{"formula": "tetragonal Pd2AgSn", "sg": "P4/mmm", "case": "Zn_Pd, 1 of 16 replaced", "xc": "LDA", "remark": "doubtful: it includes the strain energy of another functional's geometry", "substitutional energy [eV]": 0.74}